In5GaAl3As9 (space group P1) (close pair) was studied in HSE06 hybrid DFT, where its calculated widest gap near the Fermi level equals 1.130 eV, its calculated gap between filled and empty levels equals 1.130 eV and its interaction energy of the pair (negative for attraction) equals -0.003 eV. Within DFT-LDA, a zinc dopant on a gallium site (Zn(Ga)) (site 4 of 5) in In3Ga5Se6S2 (space group Pm) (1 in 10) (remark: doubtful: it includes the strain energy of another functional's geometry) is found to have a substitution energy of 0.54 eV. Within r2SCAN meta-GGA, LaPtGeSi (space group P2_1/m) is found to have a shortest distance between two atoms of 2.445 Å. A neutral selenium-on-tin antisite (Se(Sn)) (next to 3 S and 3 Se) in Pb3SnS3Se (space group Cm) (48-atom cell) was studied in optB86b-vdW, where its calculated gap between filled and empty levels equals 0.000 eV.